Simulation summary

formula; symmetry; functional; V/N [Å3/atom]
CrMoN2; P-3m1; GGA-PBEsol; 8.9